DFT results

- BaC2O4 [#2], (100)-oriented surface, Ba termination above 2 O, from the bulk band edges: DFT-r2SCAN E_vac − E_CBM 2.13 eV
- InSb2S4F [#12], (20-1)-oriented surface, S termination above Sb, from the bulk band edges: r2SCAN+rVV10 E_vac − E_CBM 3.98 eV
- MnNaK2O4 [#70], (111)-oriented surface, O termination above K and MnO, from the bulk band edges: r2SCAN+U E_vac − E_CBM 2.43 eV
- Ba4InNbO8 [Cmmm], (100) surface, ending in 2 O over Ba4InNbO4, from the bulk band edges: DFT-r2SCAN E_vac − E_CBM 1.70 eV
- La6ZnGe2S14 [P3], (11-20) surface, ending in La over LaS, from the bulk band edges: DFT-HSE06 E_vac − E_CBM 1.98 eV
- Sc4SeS5 [C2/m], (201) surface, ending in half a plane of Se over S, from the bulk band edges: DFT-HSE06 E_vac − E_CBM 5.67 eV
- mitscherlichite (K2CuCl4·2H2O), (110)-oriented surface, a half layer of K termination above Cl, from the bulk band edges: DFT-HSE06 E_vac − E_CBM 3.25 eV
- CuMnVO4 [Cmcm], (111) surface, ending in half a plane of Mn over O, from the bulk band edges: r2SCAN+U E_vac − E_CBM 4.15 eV